Simulation summary

PBEsol+U predicts that Ti3AlN [Pm-3m] (remark: without LO-TO splitting) has a highest zone-center phonon of 630 cm⁻¹.